Calculated properties

[r²SCAN+rVV10] amorphous Te0.56Se0.36Ga0.08 (remark: a learned potential made the glass): ρ = 5.258 g cm⁻³, Young's modulus (Y) = 18.1 GPa, average coordination number = 2.36, mean bond length ⟨d⟩ = 2.634 Å, formation energy = -0.0254 eV atom⁻¹
[r²SCAN+rVV10] amorphous Sb25Ag7Se68 (remark: a learned potential made the glass): ρ = 5.293 g cm⁻³, Young's modulus (Y) = 21.8 GPa, mean bond length ⟨d⟩ = 2.614 Å, formation energy = -0.0892 eV atom⁻¹
[r²SCAN+rVV10] amorphous S0.54Ag0.24Si0.22 (remark: a learned potential made the glass): ρ = 3.834 g cm⁻³, Young's modulus (Y) = 33.5 GPa, average coordination number = 3.62, mean bond length ⟨d⟩ = 2.409 Å, formation energy = -0.437 eV atom⁻¹
[r²SCAN+rVV10] amorphous silicon aluminum yttrium zirconium oxynitride (Si0.53Al0.19Y0.18Zr0.1O1.105N0.473) (remark: a learned potential made the glass): ρ = 3.707 g cm⁻³, Young's modulus (Y) = 135 GPa, average cation coordination number = 4.76, mean bond length ⟨d⟩ = 1.937 Å, formation energy = -2.63 eV atom⁻¹
[r²SCAN+rVV10] amorphous Hf0.78La0.12Lu0.1Ox (remark: a learned potential made the glass): ρ = 8.927 g cm⁻³, Young's modulus (Y) = 127 GPa, average cation coordination number = 6.42, mean bond length ⟨d⟩ = 2.175 Å, formation energy = -3.75 eV atom⁻¹
[r²SCAN+rVV10] amorphous Hf43La29Al28 oxynitride with 44% N (remark: a learned potential made the glass): ρ = 7.063 g cm⁻³, Young's modulus (Y) = 116 GPa, average cation coordination number = 5.40, mean bond length ⟨d⟩ = 2.199 Å, formation energy = -2.67 eV atom⁻¹
[r²SCAN+rVV10] amorphous Ta51Ti32Hf17 oxide (remark: a learned potential made the glass): ρ = 6.807 g cm⁻³, Young's modulus (Y) = 110 GPa, average cation coordination number = 5.73, mean bond length ⟨d⟩ = 1.986 Å, formation energy = -3.20 eV atom⁻¹
[r2SCAN] amorphous Fe0.6Al0.19B0.14Si0.07 (remark: a learned potential made the glass): ρ = 6.128 g cm⁻³, average coordination number = 12.2, mean bond length ⟨d⟩ = 2.524 Å, formation energy = -0.0608 eV atom⁻¹